Compound; Space group; System; Method; Result
WCoPt2; No. 139; -; DFT-PBEsol; "DOS within ~0.2 eV of E_F 1.159 states/eV per atom; mean Fermi speed 2.548 10⁵ m/s; spin polarisation near the Fermi level -40.33 %; G_H 141.0 GPa; Young's modulus (Voigt–Reuss–Hill average) 366.7 GPa; elastic stiffness constant C11 420.9 GPa"
Sr2PdAg; Fm-3m; (110) surface, 10.6 Å film; mTASK; DOS within ~0.2 eV of E_F 0.510 states/eV per atom
La2Rh2Zn; C2/c; (001) surface, 11.5 Å film; r²SCAN+D3(BJ); DOS within ~0.2 eV of E_F 0.593 states/eV per atom
Sc5As4S(1 1 0); No. 87; 12.0 Å slab; OFR2; DOS within ~0.2 eV of E_F 0.227 states/eV per atom
ScNbGe; -; (001) film, about 7 Å thick (on the ordered crystal's own axes), with La for the outermost Sc; WC; DOS within ~0.2 eV of E_F 0.932 states/eV per atom
Rh3Cu7(1 1 0); No. 12; 14.1 Å slab; DFT-PBEsol; DOS within ~0.2 eV of E_F 1.029 states/eV per atom
Mo2Rh2Pt5; No. 12; -; DFT-PBEsol; DOS within ~0.2 eV of E_F 0.866 states/eV per atom
Ta4C2N(11-20); No. 166; 4.7 Å slab; DFT-r2SCAN; DOS within ~0.2 eV of E_F 0.536 states/eV per atom